Computed values

compound, symmetry, method, theoretical smallest direct gap [eV]
tetragonal Mg2Se4Si, I-4, hybrid DFT (HSE06), 3.36
triclinic NiO5Te2, P-1, r2SCAN+U, 3.08